First-principles data

Within r²SCAN, La5Sn3N (C2/m) is found to have an average La Bader charge of 1.43 e, an average Sn Bader charge of -1.78 e and an average N Bader charge of -1.80 e.

MnFeNi14 (P4/mmm, tetragonal) was studied in r²SCAN, where its average Mn Bader charge equals 0.68 e, its average Fe Bader charge equals 0.52 e and its average Ni Bader charge equals -0.09 e.